| Compound | Symmetry | Case | Theory | Remark | Result | lab value |
|---|---|---|---|---|---|---|
| HfN3TiZr | I4mm, No. 107 | +2.25% biaxial strain in the (100) plane | PBEsol | - | DOS within ~0.2 eV of E_F 0.352 states/eV per atom; strain energy E_s 16.91 meV atom⁻¹; mean in-plane stress (negative in compression) 10.86 GPa | - |
| HfN5Ti4 | R-3m, No. 166 | +2% biaxial strain in the (0001) plane | PBEsol | - | DOS within ~0.2 eV of E_F 0.410 states/eV per atom; strain energy E_s 12.21 meV atom⁻¹; mean in-plane stress (negative in compression) 10.06 GPa | - |
| P2Pd2SrZr | R3m, No. 160 | - | vdW-DF | - | DOS within ~0.2 eV of E_F 0.135 states/eV per atom | - |
| CoMn2Pd | P4/mmm, No. 123 | - | PBE | - | DOS within ~0.2 eV of E_F 0.464 states/eV per atom; mean magnitude of the group velocity on the Fermi surface 3.750 10⁵ m/s; spin polarization around the Fermi energy 53.21 %; maximum spin magnetic moment on a single atom 3.529 Bohr magnetons | - |
| MoN2Nb | Pmm2, No. 25 | -3.6% biaxial strain in the (001) plane | revTPSS | - | DOS within ~0.2 eV of E_F 0.369 states/eV per atom; strain energy E_s 69.98 meV atom⁻¹; mean in-plane stress (negative in compression) -31.02 GPa | - |
| CdPbTe2 | R-3m, No. 166 | - | WC | doubtful | DOS within ~0.2 eV of E_F 0.107 states/eV per atom | - |
| CSi3Sn4 | Pmm2, No. 25 | - | PW91 | - | DOS within ~0.2 eV of E_F 0.163 states/eV per atom | - |
| ZrSnSe4 | Cmmm | at 1.5 GPa | r2SCAN | - | DOS within ~0.2 eV of E_F 0.138 states/eV per atom | - |
| Fe2Ge2La | I4/mmm, No. 139 | - | PBEsol | - | DOS within ~0.2 eV of E_F 0.768 states/eV per atom | - |
| Tl2Al | I4/mmm | - | LDA | - | DOS within ~0.2 eV of E_F 0.364 states/eV per atom | - |
| RuNiGe2 | P21 | - | PBE | doubtful | DOS within ~0.2 eV of E_F 0.210 states/eV per atom | - |
| TaCrCN | Pmm2 | - | PBE | - | DOS within ~0.2 eV of E_F 0.200 states/eV per atom; mean magnitude of the group velocity on the Fermi surface 3.111 10⁵ m/s | - |
| Ge2SiC | Cm | - | r2SCAN | - | DOS within ~0.2 eV of E_F 0.039 states/eV per atom | - |
| N2NbTa | Pmm2, No. 25 | +1% biaxial strain in the (010) plane | PBE | doubtful | DOS within ~0.2 eV of E_F 0.055 states/eV per atom | - |
| AlCuO2 | P3m1, No. 156 | - | revTPSS | doubtful | DOS within ~0.2 eV of E_F 0.245 states/eV per atom | - |
| α′-CoFe | - | - | r2SCAN | - | DOS within ~0.2 eV of E_F 0.359 states/eV per atom; mean magnitude of the group velocity on the Fermi surface 5.765 10⁵ m/s; spin polarization around the Fermi energy -22.59 %; maximum spin magnetic moment on a single atom 3.053 Bohr magnetons | ordered moment = 2.8 μB (for Fe, ordered alloy, approximate, neutron diffraction and magnetization) |